r²SCAN+rVV10 predicts that tetragonal Cs2HgPdCl6 [I4/mmm, no. 139] has an electron effective mass m_n* (density of states) of 2.1 m₀, an effective density of states in the conduction band at 300 K of 7.4e+19 cm^-3, an energy difference between the first and second conduction bands of 1.88 eV, an effective mass (holes) of 1.1 m₀, an effective hole mass for density of states calculations of 2.1 m₀ and a N_V (300 K) of 7.7e+19 cm^-3.
r²SCAN+rVV10 gives hexagonal ordered Sr0.5Ca0.5Se [P63/mmc, no. 194] an electron effective mass m_n* (density of states) of 1.1 m₀, an effective density of states in the conduction band at 300 K of 3e+19 cm^-3, an energy difference between the first and second conduction bands of 0.66 eV, an effective mass (holes) of 0.55 m₀, an effective hole mass for density of states calculations of 1.0 m₀ and a N_V (300 K) of 2.6e+19 cm^-3.
DFT (r2SCAN) predicts that triclinic Cu6Zn3As4S12 [P1, no. 1] has an electron effective mass m_n* (density of states) of 1.4 m₀, an effective density of states in the conduction band at 300 K of 4.2e+19 cm^-3, an energy difference between the first and second conduction bands of 0.10 eV, an effective mass (holes) of 0.82 m₀, an effective hole mass for density of states calculations of 1.5 m₀ and a N_V (300 K) of 4.5e+19 cm^-3.
r²SCAN+U predicts that orthorhombic CsNaFeO3 [Cmcm, no. 63] has an electron effective mass m_n* (density of states) of 12 m₀, an effective density of states in the conduction band at 300 K of 1.1e+21 cm^-3, a CB1–CB2 separation within the CBM spin channel of 0.00 eV, an effective mass (holes) of 6.1 m₀, an effective hole mass for density of states calculations of 11 m₀ and a N_V (300 K) of 8.7e+20 cm^-3.